{"formula": "Ru(0001) (clean) vs. a-SiO2 (4.1 OH nm⁻²)", "case": "initial uptake of bis(diethylamino)silane with no inhibitor, precursor supplied at 10 Pa", "xc": "transition-state theory on optB88-vdW//r2SCAN+rVV10 (no better than guessing on published processes)", "remark": "r2SCAN+rVV10 missed its lab check on sticking probabilities; first steps on ideal surfaces, not a film's selectivity; one patch of a glass that a learned potential made; the reference surface relaxed to a lower form; the slab has a lower form; this approach missed its lab check on selectivity; uptake on Ru(0001) may be too high", "base-10 logarithm of the uptake rate on Ru(0001) relative to SiO2 at 150 °C": 0.0, "base-10 logarithm of the uptake rate on Ru(0001) relative to SiO2 at 250 °C": 0.0, "base-10 logarithm of the uptake rate on Ru(0001) relative to SiO2 at 350 °C": 0.3}